Simulation summary

compound	symmetry	functional	result
Th3Ge2	P4/mbm, tetragonal	r2SCAN	average Bader volume of Th 27.3 Å³; average Bader volume of Ge 25.6 Å³
SnRh3Mn2	Cmmm, orthorhombic	r2SCAN	average Bader volume of Mn 10.7 Å³; average Bader volume of Rh 17.7 Å³; average Bader volume of Sn 14.9 Å³
CuRhGe	P4/nmm, tetragonal	r2SCAN	average Bader volume of Rh 16.3 Å³; average Bader volume of Cu 11.0 Å³; average Bader volume of Ge 13.1 Å³
MgCa	Pm-3m, cubic	r2SCAN	average Bader volume of Ca 18.4 Å³; average Bader volume of Mg 44.3 Å³